DFT results

1. CuTi2Sb3 in P-4m2, Ge substituting for Sb (5-fold site), 1 in 12: r²SCAN energy of substitution 0.6 eV
2. Ba2AuAg3Sn4 in P-4m2, Pd substituting for Au, 1 in 4: r²SCAN+SOC (remark: doubtful: it includes the strain energy of another functional's geometry) energy of substitution -0.2 eV